Task: estimate the r2SCAN+rVV10 result for CuGe2O5 [Pmma].
Answer: maximum local magnetic moment 0.62 μ_B, μ_0M_s 0.00 T and energetic preference for ferromagnetism over the lowest-lying alternative ordering -21 meV per magnetic atom

Q: What does r²SCAN give for CaTa2O6 [Pmc21]?
A: The magnetization M is 0.0 Bohr magnetons per atom.